DFT results

CdZnTe2 (Pna21) by r2SCAN → unit-cell parameter a 7.719 angstrom, b lattice parameter 8.956 angstrom, lattice constant c 7.344 angstrom, density 5.664 g/cc, average nearest-neighbor distance 2.693 angstrom, d_min(Cd–first shell) 2.833 angstrom
orthorhombic IrRu5 (Cmmm, #65), pressure: 9 GPa by r2SCAN → unit-cell parameter a 3.770 angstrom, b lattice parameter 11.30 angstrom, lattice constant c 3.768 angstrom, density 14.43 g/cc, average nearest-neighbor distance 2.654 angstrom, d_min(Ru–first shell) 2.649 angstrom
hexagonal HfNi6Ge6 (P6/mmm, #191) by PBEsol → unit-cell parameter a 5.037 angstrom, lattice constant c 7.730 angstrom, density 9.448 g/cc, average nearest-neighbor distance 2.440 angstrom
Cd4SSe2Te (Pmm2), at 2 GPa by PBEsol → unit-cell parameter a 4.282 angstrom, b lattice parameter 8.584 angstrom, lattice constant c 6.030 angstrom, density 5.748 g/cc, average nearest-neighbor distance 2.577 angstrom, mean bond length between the Cd site and its 4 nearest neighbours 2.625 angstrom
Ti5Mg3 (Cmmm) by r2SCAN → unit-cell parameter a 8.027 angstrom, b lattice parameter 9.002 angstrom, lattice constant c 4.090 angstrom, density 3.509 g/cc, average nearest-neighbor distance 2.830 angstrom
monoclinic CaGe4O9 (C2, #5) by r2SCAN → unit-cell parameter a 7.218 angstrom, b lattice parameter 11.12 angstrom, lattice constant c 4.727 angstrom, density 4.626 g/cc, average nearest-neighbor distance 1.807 angstrom, interaxial angle β in the conventional cell 116.1 degrees; vs experimental value: CaGe4O9 (hexagonal): density 4.61 g/cm³
MAX-phase Nb2GaC by r2SCAN → unit-cell parameter a 3.138 angstrom, lattice constant c 13.55 angstrom, density 7.690 g/cc, average nearest-neighbor distance 2.345 angstrom, d_min(C–first shell) 2.186 angstrom, maximum first-shell C–neighbour separation r_max 2.186 angstrom; vs experimental value: a = 3.13 Å (H phase (Cr2AlC type)), density 7.73 g/cm³ (theoretical density from lattice parameters)
orthorhombic TaMnNi5Rh (Pmmm, #47), uniaxial strain ∥ [010]: +1.6% by r2SCAN → unit-cell parameter a 3.626 angstrom, b lattice parameter 5.218 angstrom, lattice constant c 5.162 angstrom, density 10.75 g/cc, average nearest-neighbor distance 2.547 angstrom, d_min(Mn–first shell) 2.575 angstrom